{"formula": "rhombohedral perovskite HgO₃Ti", "sg": "R3̄c, No. 167", "case": "hole carriers", "xc": "HSE06+SOC", "Seebeck coefficient at 600 K (doping 1e+18 per cm³) [μV/K]": 736, "Seebeck coefficient at 600 K (doping 1e+19 per cm³) [μV/K]": 538, "Seebeck coefficient at 600 K (doping 1e+20 per cm³) [μV/K]": 342, "Seebeck coefficient at 600 K (doping 1e+21 per cm³) [μV/K]": 165}
{"formula": "BeO", "sg": "P42/mnm", "observed": "BeO (wurtzite, P63mc): zone-centre LO phonon = 1085 cm⁻¹ (single crystal, A1)", "xc": "r2SCAN", "strongest infrared line [cm-1]": 701, "strongest infrared line's intensity [km/mol]": 884, "total infrared intensity [km/mol]": 1690, "highest polar longitudinal frequency [cm-1]": 1171}
{"formula": "I₃Sc", "sg": "R3̄, No. 148", "case": "n-type carriers", "xc": "r2SCAN+SOC", "Seebeck coefficient at 900 K (doping 1e+18 per cm³) [μV/K]": -816, "Seebeck coefficient at 900 K (doping 1e+19 per cm³) [μV/K]": -618, "Seebeck coefficient at 900 K (doping 1e+20 per cm³) [μV/K]": -419, "Seebeck coefficient at 900 K (doping 1e+21 per cm³) [μV/K]": -219}
{"formula": "half-Heusler YPdSb", "sg": "F-43m", "case": "at 600 K", "xc": "r2SCAN", "median free path (heat carriers) [nm]": 14, "median speed (heat carriers) [km/s]": 2.3, "median lifetime (heat carriers) [ps]": 5.3}